When the 180° domain wall on (31-40) in wurtzite MgS (an IDB* with a kink every 3½ cells, whose step moves those kinks, at -3% biaxial strain across the polar axis) is calculated with r²SCAN (remark: not checked against measurements), the wall energy is 118 mJ/m², the barrier for the whole wall to move one step is 69.6 mJ/m² and the change in polarization across the wall is 122.1 μC/cm².
When the 180° domain wall on (31-40) in wurtzite GaN (an IDB* with a kink every 3½ cells, whose step moves those kinks, at -2% biaxial strain across the polar axis) is calculated with HSE06 on r²SCAN+rVV10 geometries (remark: not checked against measurements), the wall energy is 387.3 mJ/m² and the barrier for the whole wall to move one step is 180.0 mJ/m².
We ran r²SCAN on r²SCAN+rVV10 geometries on wurtzite Ga₀.₉₁₇La₀.₀₈₃N, 180° domain wall, (101̄0) wall plane (zigzag IDB* wall, 1 random configuration, cell size 216 sites) (remark: not checked against measurements) and found that its wall energy is 216 mJ/m² and its mean barrier for the wall to move one step, held flat is 532 mJ/m².
When the 180° domain wall on (010) in polar orthorhombic (Pca21) HfO2 (with the tetragonal pattern reversed and the polar layers in register, which is locally Pbca, at -1% biaxial strain across the polar axis) is calculated with LDA on r²SCAN+rVV10 geometries (remark: not checked against measurements), the wall energy is -56.5 mJ/m² and the barrier for the whole wall to move one step (with oxygen staying in its cation tetrahedron) is 529.4 mJ/m².
When a 180° wall with an (010) wall plane in the polar o-phase (Pca2_1) of ZrO₂ (biaxially strained by +1% across the polar direction, tetragonal pattern kept, polar layers in register) is calculated with r²SCAN+rVV10 (remark: not checked against measurements), the wall energy is 287.8 mJ/m², the barrier for the whole wall to move one step (with oxygen staying in its cation tetrahedron) is 14.5 mJ/m², the field that removes the barrier for the whole wall to move at 0 K (with oxygen staying in its cation tetrahedron) is 1.3 MV/cm, the change in polarization across the wall (with oxygen staying in its cation tetrahedron) is 99.8 μC/cm² and the expansion across the wall is 9 pm.
We ran LDA on r²SCAN+rVV10 geometries on the 180° domain wall on (21-30) in wurtzite CdS (an IDB* with a kink every 2½ cells, whose step moves those kinks, at +3% biaxial strain across the polar axis) (remark: not checked against measurements) and found that its wall energy is 108.4 mJ/m² and its barrier for the whole wall to move one step is 52.0 mJ/m².
When the 180° domain wall on (010) in polar orthorhombic (Pca21) Hf0.750Ti0.250O2 (with the tetragonal pattern kept and the polar layers in register, one random arrangement of 216 sites) is calculated with LDA on r²SCAN+rVV10 geometries (remark: not checked against measurements), the wall energy is 369 mJ/m² and the mean barrier for the wall to move one step, held flat (with oxygen staying in its cation tetrahedron) is 198 mJ/m².
When wurtzite MgSe, 180° domain wall, (101̄0) wall plane (zigzag IDB*) is calculated with RPA@r²SCAN on r²SCAN+rVV10 geometries (remark: not checked against measurements; in a short cell, with convergence untested), the wall energy is 83 mJ/m² and the barrier for the whole wall to move one step is 187.0 mJ/m².